First-principles data

Cu2O(100) with a bridging OH density of 5.6 nm⁻², as a model of the native oxide on Cu, reaction O-H* + MoCl5 → O-MoCl4* + HCl at a full inhibitor layer of ethanol (bound by EtOH + OH* → C2H5O* + H2O; 5.6 per nm²), less one molecule per cell,, 1.43 nm² of surface per supercell | HSE06-D3(BJ)//r2SCAN+rVV10 (remark: not checked against measurements; an unconfirmed saddle) | ETS relative to the separated reactants: -0.76 eV | activation barrier from the adsorbed state: 1.03 eV | shift of the transition-state energy by the inhibitor, inhibited less uninhibited surface, each at its best site: 1.24 eV
hydroxylated m-ZrO2(-111) with 4.5 × 10¹⁴ bridging OH/cm², reaction [C4H9S]* + HfCl4 → Cl* + [C4H9S]HfCl3 at a full inhibitor layer of butanethiol (bound by BuSH + OH* → C4H9S* + H2O; 3.0 per nm²), less one molecule per cell,, 1.33 nm² of surface per supercell | r2SCAN+rVV10 (remark: not checked against measurements; from a constrained structure, not a true saddle; the products lie above the transition state; the top may be a constrained point on the way into the layer) | ETS relative to the separated reactants: -1.10 eV
a-SiO2 (4.1 OH/nm²), reaction [C2H3O2]* + Hf(MeCp)2Me(OMe) → Me* + [C2H3O2]Hf(MeCp)2(OMe) (Hf(MeCp)2Me(OMe) = methoxo(methyl)bis(methylcyclopentadienyl)hafnium) at a full inhibitor layer of acetic acid (bound by AcOH + OH* → C2H3O2* + H2O; 3.4 per nm²), less one molecule per cell,, 1.45 nm² of surface per supercell | HSE06-D3(BJ)//r2SCAN+rVV10 (remark: not checked against measurements; an unconfirmed saddle; one patch of a glass that a learned potential made; the slab has a lower form) | ETS relative to the separated reactants: 1.11 eV | activation barrier from the adsorbed state: 2.23 eV
pristine (100) surface of TiN, reaction [C2H6N]* + Mo(C6H6)2 → [C2H6N]Mo(C6H6)* + C6H6 at a full inhibitor layer of bis(dimethylamino)dimethylsilane (bound by SiMe2(NMe2)2 → SiC4H12N* + C2H6N*; 1.1 per nm²), less one molecule per cell,, 1.78 nm² of surface per supercell | r2SCAN+rVV10 (remark: not checked against measurements; a structure isn't fully relaxed; from a constrained structure, not a true saddle; its electronic state is in doubt) | ETS relative to the separated reactants: 1.46 eV
a-HfO2 (6.7 OH/nm²), reaction O-H* + Ru(EtCp)2 → O-Ru(EtCp)* + EtCpH (Ru(EtCp)2 = bis(ethylcyclopentadienyl)ruthenium) at a full inhibitor layer of (dimethylamino)trimethylsilane (bound by SiMe3(NMe2) + H* → SiC3H9* + C2H7N; 2.5 per nm²), 1.19 nm² of surface per supercell | rev-vdW-DF2//r2SCAN+rVV10 (remark: not checked against measurements; an unconfirmed saddle; one patch of a glass that a learned potential made) | ETS relative to the separated reactants: 2.46 eV | activation barrier from the adsorbed state: 3.23 eV | shift of the transition-state energy by the inhibitor, inhibited less uninhibited surface, each at its best site: 1.64 eV
pristine Cu(111), reaction [C4H9S]* + MoCl5 → Cl* + [C4H9S]MoCl4 at a full inhibitor layer of butanethiol (bound by BuSH → C4H9S* + ½ H2; 6.1 per nm²), 1.48 nm² of surface per supercell | optB88-vdW//r2SCAN+rVV10 (remark: not checked against measurements; a higher saddle may lie on the way; an inhibitor lifts off the surface, over an unknown barrier; from a constrained structure, not a true saddle; includes a rearrangement of the surface; the top may be a constrained point on the way into the layer) | ETS relative to the separated reactants: 1.26 eV
non-crystalline Si3N4 with 4.3 surface NH2 and 4.3 surface NH per square nanometer, reaction [C5H7O2]* + HfCl4 → Cl* + [C5H7O2]HfCl3 at a full inhibitor layer of acetylacetone (enol) (bound by Hacac + NH2* → C5H7O2* + NH3; 3.4 per nm²), 1.16 nm² of surface per supercell | rev-vdW-DF2//r2SCAN+rVV10 (remark: not checked against measurements; its edge-sharing tetrahedra may be unusually reactive; one patch of a glass that a learned potential made; the slab has a lower form) | ETS relative to the separated reactants: 1.84 eV | activation barrier from the adsorbed state: 3.13 eV | reaction energy with the products still adsorbed, referenced to the separated reactants: -1.62 eV | ΔEr for non-interacting reactants going to non-interacting products: -0.50 eV
bare C54-TiSi2(001), reaction Hf(NMe2)4 → Hf(NMe2)3* + NMe2* (Hf(NMe2)4 = tetrakis(dimethylamido)hafnium) at a full inhibitor layer of bis(dimethylamino)dimethylsilane (bound by SiMe2(NMe2)2 → SiC4H12N* + C2H6N*; 1.3 per nm²), less one molecule per cell,, 1.57 nm² cell | r2SCAN+rVV10 (remark: not checked against measurements; the slab has a lower form) | ETS relative to the separated reactants: -2.68 eV | activation barrier from the adsorbed state: 0.52 eV | shift of the transition-state energy by the inhibitor, inhibited less uninhibited surface, each at its best site: 0.14 eV | reaction energy with the products still adsorbed, referenced to the separated reactants: -3.04 eV
pristine W(110), reaction [CH3S]* + MoCl5 → Cl* + [CH3S]MoCl4* at a full inhibitor layer of methanethiol (bound by MeSH → CH3S* + ½ H2; 8.1 per nm²), 1.48 nm² of surface per supercell | rev-vdW-DF2//r2SCAN+rVV10 (remark: not checked against measurements; a lower path may exist; from a constrained structure, not a true saddle) | ETS relative to the separated reactants: 0.87 eV
a-Al2O3 (7.2 OH/nm²), reaction Ru(tmm)(CO)3 → Ru(tmm)(CO)2* + CO (Ru(tmm)(CO)3 = tricarbonyl(trimethylenemethane)ruthenium) at a full inhibitor layer of (dimethylamino)trimethylsilane (bound by SiMe3(NMe2) + H* → SiC3H9* + C2H7N; 2.7 per nm²), 1.11 nm² of surface per supercell | ωB97M-V//r2SCAN+rVV10 (remark: not checked against measurements; a higher saddle may lie on the way; from a constrained structure, not a true saddle; one patch of a glass that a learned potential made; the slab has a lower form) | ETS relative to the separated reactants: 2.12 eV | activation barrier from the adsorbed state: 2.83 eV | shift of the transition-state energy by the inhibitor, inhibited less uninhibited surface, each at its best site: 1.41 eV
a-Ta2O5 (4.7 OH/nm²), reaction O-[C5H13O2Si]* + Hf(NMe2)4 → O-Hf(NMe2)3* + [C5H13O2Si]NMe2 (Hf(NMe2)4 = tetrakis(dimethylamido)hafnium) at a full inhibitor layer of trimethoxy(propyl)silane (bound by Si(nPr)(OMe)3 + H* → SiC5H13O2* + CH4O; 1.6 per nm²), 1.27 nm² of surface per supercell | r2SCAN+rVV10 (remark: not checked against measurements; an unconfirmed saddle; one patch of a glass that a learned potential made; the slab has a lower form) | ETS relative to the separated reactants: 0.77 eV | activation barrier from the adsorbed state: 1.67 eV
amorphous WO3 with 4.1 OH per nm² (a model of tungsten's native oxide), carrying the product of O-H* + MoO2Cl2 → O-MoO2Cl* + HCl, reaction MoO2Cl* + H2 → MoHOCl(OH)*, 1.46 nm² of surface per supercell | ωB97M-V//r2SCAN+rVV10 (remark: not checked against measurements; one patch of a glass that a learned potential made; the precursor's own reaction is doubtful) | ETS relative to the separated reactants: 1.87 eV | reaction energy with the products still adsorbed, referenced to the separated reactants: 0.45 eV
pristine Ru(0001), reaction Ru(tmm)(CO)3 → Ru(tmm)(CO)2* + CO* (Ru(tmm)(CO)3 = tricarbonyl(trimethylenemethane)ruthenium), 1.01 nm² of surface per supercell | rev-vdW-DF2//r2SCAN+rVV10 (remark: r2SCAN+rVV10 missed its lab check on barriers; an unconfirmed saddle) | ETS relative to the separated reactants: -3.34 eV
amorphous carbon-doped silicon oxide (SiCOH) with a methyl/Si molar ratio of two thirds (represented by Si27C18O45H54), reaction Si-O + HBr → Si-Br + H-O of one molecule with one Si-O bond, one site picked for a low-lying TS, d(Si–O) = 1.65 Å, ∠Si–O–Si = 127°, attacked Si bound to 3 O + 1 C, leaving O to 2 Si | r2SCAN on r2SCAN+rVV10 geometries (remark: barely checked against measurements; the glass is a bond-switching model; probably about 0.2 eV too low, to judge by coupled cluster on molecules) | ΔE‡ (relative to the separated gas molecule and glass): 1.01 eV | reaction barrier measured from the molecule's most stable state beside the bond: 0.86 eV
pristine Mo(110), reaction [C6H17N2Si]* + Mo(C6H6)2 → [C6H17N2Si]Mo(C6H6)* + C6H6 at a full inhibitor layer of bis(dimethylamino)dimethylsilane (bound by SiMe2(NMe2)2 → SiC6H17N2* + ½ H2; 2.0 per nm²), 1.54 nm² of surface per supercell | optB88-vdW//r2SCAN+rVV10 (remark: not checked against measurements; a spectator ligand has slipped on or left its metal; a structure isn't fully relaxed; from a constrained structure, not a true saddle) | ETS relative to the separated reactants: 1.75 eV